Simulation summary

Within r2SCAN on HSE06 geometries, In on Hf's site next to interstitial H in monoclinic HfO2 (P21/c) (charge -1, spin 1/2, about C1 symmetry, nucleus: Hf with 7 O at 2.04 to 2.24 Å, 3.54 Å from the atom with the most spin) (remark: hardly checked against measurements for such a metal; this charge is never the stable one; the orbital term is left out, and may be large; the isotropic part lacks core polarization) is found to have an isotropic component of the ¹⁷⁷Hf hyperfine tensor of 10.5 MHz and a ¹⁷⁷Hf dipolar HFC A_dip (A∥ = A_iso + 2A_dip) of -0.37 MHz.